Simulation summary

1. (C₄H₆O₂N₂)(C₄H₄O₄) in P1̄, #2: r²SCAN+rVV10 H–O nearest-neighbor distance 1.02 Å, H–N nearest-neighbor distance 1.03 Å, C–H nearest-neighbor distance 1.09 Å, C–O nearest-neighbor distance 1.23 Å
2. ZrTa(PO₄)₃ in R3c, #161: DFT (r2SCAN) P–O nearest-neighbor distance 1.51 Å, Ta–O nearest-neighbor distance 1.95 Å, Zr–O nearest-neighbor distance 2.05 Å
3. EuMgSi₂O₆ in C2/c, #15: DFT (r2SCAN) Si–O nearest-neighbor distance 1.59 Å, Mg–O nearest-neighbor distance 2.07 Å, Eu–O nearest-neighbor distance 2.50 Å
4. ZrH₂I₆ in C2/c, #15: r²SCAN+rVV10 H–I nearest-neighbor distance 1.64 Å, Zr–I nearest-neighbor distance 2.72 Å
5. Y₂RuPd₃Si₄ in P4̄m2, #115: DFT (r2SCAN) smallest silicon–silicon separation d_min 2.37 Å, Pd–Si nearest-neighbor distance 2.42 Å, Ru–Si nearest-neighbor distance 2.42 Å, Y–Si nearest-neighbor distance 3.12 Å
6. MgZn₂Al₃ in Immm, #71: DFT (r2SCAN) smallest zinc–zinc separation d_min 2.43 Å, Zn–Al nearest-neighbor distance 2.49 Å, Mg–Zn nearest-neighbor distance 2.86 Å
7. AgCuSe in C2/m, #12: DFT (r2SCAN) Cu–Se nearest-neighbor distance 2.31 Å, Ag–Se nearest-neighbor distance 2.72 Å
8. K₄Y₃USe₈ in R3̄m, #166: r²SCAN+rVV10 Y–Se nearest-neighbor distance 2.89 Å, U–Se nearest-neighbor distance 2.94 Å, K–Se nearest-neighbor distance 3.24 Å
9. PtCu2Zn in Pmmn: DFT (r2SCAN) smallest copper–copper separation d_min 2.59 Å, Pt–Zn nearest-neighbor distance 2.61 Å
10. Hf₂GaTe in Cmcm, #63: r²SCAN+rVV10 smallest gallium–gallium separation d_min 2.43 Å, Hf–Ga nearest-neighbor distance 2.69 Å, Hf–Te nearest-neighbor distance 2.91 Å
11. C₃H₁₅Cl₃MnNO₃P in P2₁, #4: r²SCAN+rVV10 H–O nearest-neighbor distance 0.98 Å, N–H nearest-neighbor distance 1.03 Å, H–C nearest-neighbor distance 1.09 Å, P–O nearest-neighbor distance 1.51 Å, Mn–O nearest-neighbor distance 2.13 Å, H–Cl nearest-neighbor distance 2.15 Å
12. YCo₃Ga₂ in Cmmm, #65: DFT (r2SCAN) Co–Ga nearest-neighbor distance 2.42 Å, Y–Ga nearest-neighbor distance 2.96 Å
13. KPu₄Br₈ in R3̄m, #166: r²SCAN+rVV10 Pu–Br nearest-neighbor distance 2.98 Å, K–Br nearest-neighbor distance 3.20 Å
14. Sc₂ZrCo₉ in R3̄m, #166: DFT (r2SCAN) smallest cobalt–cobalt separation d_min 2.40 Å, Sc–Co nearest-neighbor distance 2.78 Å, Zr–Co nearest-neighbor distance 2.79 Å
15. CaIr₂Ga₅ in Immm, #71: DFT (r2SCAN) Ir–Ga nearest-neighbor distance 2.40 Å, Ca–Ga nearest-neighbor distance 3.27 Å
16. LaPdScTe3 in P21/m: r²SCAN+rVV10 Pd–Te nearest-neighbor distance 2.68 Å, Sc–Te nearest-neighbor distance 2.82 Å, La–Te nearest-neighbor distance 3.19 Å
17. VBrCl₃ in P2₁/m, #11: r²SCAN+U+rVV10 V–Cl nearest-neighbor distance 2.14 Å, V–Br nearest-neighbor distance 2.28 Å
18. MnCoAs₂ in Pmc2₁, #26: DFT (r2SCAN) Co–As nearest-neighbor distance 2.37 Å, Mn–As nearest-neighbor distance 2.46 Å
19. Cs2SiSeS2 in C2/m: r²SCAN+rVV10 Si–S nearest-neighbor distance 2.07 Å, Si–Se nearest-neighbor distance 2.23 Å, Cs–S nearest-neighbor distance 3.49 Å
20. YWB₄ in Pbam, #55: DFT (r2SCAN) smallest boron–boron separation d_min 1.76 Å, W–B nearest-neighbor distance 2.36 Å, Y–B nearest-neighbor distance 2.67 Å
21. Na2BaSnO4 in I-42m: DFT (r2SCAN) Sn–O nearest-neighbor distance 1.97 Å, Na–O nearest-neighbor distance 2.27 Å, Ba–O nearest-neighbor distance 2.76 Å
22. NbIrAl₂ in P4/mmm, #123: DFT (r2SCAN) Ir–Al nearest-neighbor distance 2.57 Å, Nb–Al nearest-neighbor distance 2.86 Å
23. RaUO3 in Imma: r²SCAN+U U–O nearest-neighbor distance 2.26 Å, Ra–O nearest-neighbor distance 2.84 Å
24. Na₂MgRh₂O₆ in C2/m, #12: DFT (r2SCAN) Rh–O nearest-neighbor distance 2.00 Å, Mg–O nearest-neighbor distance 2.06 Å, Na–O nearest-neighbor distance 2.36 Å
25. TiTa3Nb3 in P21/m: DFT (r2SCAN) smallest niobium–niobium separation d_min 2.80 Å, Ta–Nb nearest-neighbor distance 2.82 Å, smallest tantalum–tantalum separation d_min 2.82 Å, Ti–Nb nearest-neighbor distance 2.83 Å
26. Ag₂Al₇ in P3̄1m, #162: DFT (r2SCAN) smallest aluminum–aluminum separation d_min 2.79 Å, Ag–Al nearest-neighbor distance 2.85 Å
27. Ni₃ZnSi₂ in P6/mmm, #191: DFT (r2SCAN) Ni–Si nearest-neighbor distance 2.33 Å, Ni–Zn nearest-neighbor distance 2.46 Å
28. A15 Ta₃Ge: DFT (r2SCAN) smallest tantalum–tantalum separation d_min 2.57 Å, Ta–Ge nearest-neighbor distance 2.88 Å
29. Rb2HgPaCl6 in R3: r²SCAN+rVV10 Pa–Cl nearest-neighbor distance 2.65 Å, Rb–Cl nearest-neighbor distance 3.24 Å, Hg–Cl nearest-neighbor distance 3.54 Å
30. Mg₂SnTa₂O₈ in C2/c, #15: DFT (r2SCAN) Ta–O nearest-neighbor distance 1.84 Å, Mg–O nearest-neighbor distance 1.99 Å, Sn–O nearest-neighbor distance 2.41 Å
31. Ba4In3Sn in Pmm2: DFT (r2SCAN) smallest indium–indium separation d_min 2.98 Å, In–Sn nearest-neighbor distance 3.02 Å, Ba–In nearest-neighbor distance 3.66 Å, Ba–Sn nearest-neighbor distance 3.67 Å
32. FeRh₆Ir₅ in Immm, #71: DFT (r2SCAN) Fe–Ir nearest-neighbor distance 2.67 Å, Fe–Rh nearest-neighbor distance 2.68 Å, Rh–Ir nearest-neighbor distance 2.68 Å, smallest rhodium–rhodium separation d_min 2.68 Å